Calculated properties

PET-OMAD-S (machine-learned potential) predicts that the (010) surface of InAl3As4 (Cm) (10.2 Å film) has a surface energy of 0.6 J/m^2.
r²SCAN predicts that a neutral missing lutetium atom (VLu) in LuAl3O6 (R3) (40-atom supercell) has a M_tot per cell of 3.001 μ_B and a largest local magnetic moment (spin contribution) of 0.571 μ_B.
PET-MAD-S 1.6 (machine-learned potential) gives ordered Al0.125In0.125Ga0.75As (I-42m) a GH of 38.14 GPa, a polycrystalline Young's modulus (Hill) of 95.06 GPa, a maximum zone-centre vibrational frequency of the computational cell of 364.0 cm-1 and an InGa3As4–AlGa3As4 mixing energy (P-4m2 endmembers as reference) of 0.568 meV atom⁻¹.
r²SCAN+rVV10 predicts that IrPt3Si4 (Pm) (remark: doubtful: it includes the strain energy of another functional's geometry) has a formation energy from the elements of -0.7 eV per atom.